Simulation summary

Task: estimate the GGA-PBEsol result for CuHg₃S₄ [#25].
Answer: a 3.977 angstrom, unit cell dimension b 8.076 angstrom, c-axis lattice parameter 5.693 angstrom, ρ 7.206 g/cm^3, mean nearest-neighbour distance 2.393 angstrom and distance from sulfur to the closest atom in its first coordination shell 2.259 angstrom